Computed values

| crystal | symmetry | functional | basal-plane ρλ [10⁻¹⁶ Ω m²] | ρ_0λ along c [10⁻¹⁶ Ω m²] | VRH Poisson's ratio | polycrystalline longitudinal sound velocity [km/s] | polycrystalline transverse sound velocity [km/s] | θ_D from the mean sound velocity [K] |
|---|---|---|---|---|---|---|---|---|
| Sc3Ag2Al | P-3m1 | PBEsol | 13.42 | 25.62 | 0.331 | 4.972 | 2.501 | 311.3 |